Computed values

At the RPBE level, the (110) Pd4Au3Hg surface (#229) shows a ΔE_O (RPBE) of 2.19 eV.